First-principles data

An ordered monolayer of the alcohol C12H26O (R-OH → RO* + ½ H2, R = dodecyl) on bare Ru(0001) (4.54 molecules per nm², 2 per cell) was studied in rev-vdW-DF2 (remark: this kind of calculation missed its lab check; such tilts were far too large), where its mean tilt of the tails from the surface normal equals 39.5 degrees.
An ordered monolayer of the carboxylic acid C13H26O2 (R-COOH → RCOO* + ½ H2, R = dodecyl) on adsorbate-free Cu(111) surface (5.21 molecules per nm², 2 per cell) was studied in rev-vdW-DF2 (remark: this kind of calculation missed its lab check; such tilts were far too large), where its mean tilt of the tails from the surface normal equals 25 degrees.
Within rev-vdW-DF2, an ordered monolayer of the aminosilane C8H21NSi (O-H* + R-SiMe2(NMe2) → O-SiMe2R* + HNMe2, R = butyl) on α-quartz SiO2(0001) with 9.7 geminal silanols per nm² (2.44 molecules per nm², 2 per cell) (remark: this kind of calculation missed its lab check; such tilts were far too large) is found to have a mean tilt of the tails from the surface normal of 30 degrees.
Within rev-vdW-DF2, an ordered monolayer of the carboxylic acid C7H6O2 (R-COOH → RCOO* + ½ H2, R = phenyl) on adsorbate-free Mo(110) surface (4.77 molecules per nm², 2 per cell) (remark: this kind of calculation missed its lab check; such tilts were far too large; a carboxylate has bent over, and binds through its carbon too) is found to have a mean tilt of the tails from the surface normal of 14.5 degrees.
Within rev-vdW-DF2, an ordered monolayer of the carboxylic acid C13H10O2 (R-COOH → RCOO* + ½ H2, R = biphenyl-4-yl) on adsorbate-free W(110) surface (4.72 molecules per nm², 2 per cell) (remark: this kind of calculation missed its lab check; such tilts were far too large) is found to have a mean tilt of the tails from the surface normal of 0.5 degrees.
An ordered monolayer of the thiol C11H24S (R-SH → RS* + ½ H2, R = undecyl) on bare Ag(111) (3.97 molecules per nm², 2 per cell) was studied in rev-vdW-DF2 (remark: this kind of calculation missed its lab check; without the metal adatoms that real thiolates bind; such tilts were far too large), where its mean tilt of the tails from the surface normal equals 48 degrees.
An ordered monolayer of the phosphonic acid C6H7O3P (R-PO(OH)2 → RPO3H* + ½ H2, R = phenyl) on bare Au(111) (4.58 molecules per nm², 2 per cell) was studied in rev-vdW-DF2 (remark: this kind of calculation missed its lab check; such tilts were far too large; without the herringbone reconstruction), where its mean tilt of the tails from the surface normal equals 14 degrees.
An ordered monolayer of the phosphonic acid C6H7O3P (R-PO(OH)2 → RPO3* + H2, R = phenyl) on bare Co(0001) (4.76 molecules per nm², 2 per cell) was studied in rev-vdW-DF2 (remark: this kind of calculation missed its lab check; such tilts were far too large), where its mean tilt of the tails from the surface normal equals 0.5 degrees.
An ordered monolayer of the thiol C12H26S (R-SH → RS* + ½ H2, R = dodecyl) on adsorbate-free Ir(111) surface (4.49 molecules per nm², 2 per cell) was studied in rev-vdW-DF2 (remark: this kind of calculation missed its lab check; such tilts were far too large), where its mean tilt of the tails from the surface normal equals 38 degrees.
Within rev-vdW-DF2, an ordered monolayer of the phosphonic acid C8H19O3P (R-PO(OH)2 → RPO3H* + H*, R = octyl, H* on a surface anion) on clean monoclinic HfO2(-111) (4.58 molecules per nm², 2 per cell) (remark: this kind of calculation missed its lab check; such tilts were far too large; a proton has passed between the heads, so the equation gives their average form) is found to have a mean tilt of the tails from the surface normal of 15.5 degrees.
Within rev-vdW-DF2, an ordered monolayer of the phosphonic acid C12H27O3P (R-PO(OH)2 → RPO3H* + ½ H2, R = dodecyl) on adsorbate-free Ta(110) surface (3.72 molecules per nm², 2 per cell) (remark: this kind of calculation missed its lab check; such tilts were far too large) is found to have a mean tilt of the tails from the surface normal of 49 degrees.
Within rev-vdW-DF2, an ordered monolayer of the aminosilane C14H16F17NSi (O-H* + R-SiMe2(NMe2) → O-SiMe2R* + HNMe2, R = 1H,1H,2H,2H-perfluorodecyl) on hydroxylated α-Al2O3(0001) (15.3 bridging OH/nm²) (2.04 molecules per nm², 2 per cell) (remark: this kind of calculation missed its lab check; such tilts were far too large) is found to have a mean tilt of the tails from the surface normal of 53.5 degrees.